Calculated properties

AlH(N(CH3)2)* → Al(N(CH3)2)* + H* on Mo(110) by RPBE//rev-vdW-DF2 (remark: this method puts whole depositions too far uphill; a bond is so stretched that an adsorbate may be little more than its pieces) -> energy change of the surface reaction, each species adsorbed on its own -0.25 eV